Within LDA on rescaled PBEsol geometries, the open step along [11-2] on the (111) surface of CoSi2 (fluorite structure, unreconstructed, single-layer step) (remark: not checked against measurements; not resolved from the numerical error) is found to have a step interaction parameter A (E_int/L = A/w² for step length L and terrace width w) of 411 meV Å.

Within RPBE on rescaled PBEsol geometries, the step along [3-31] on the (110) surface of WSi2 (C11b structure, unreconstructed, one layer high) (remark: not checked against measurements; fitted to a few narrow terraces) is found to have a step interaction parameter A (E_int/L = A/w² for step length L and terrace width w) of 525 meV Å.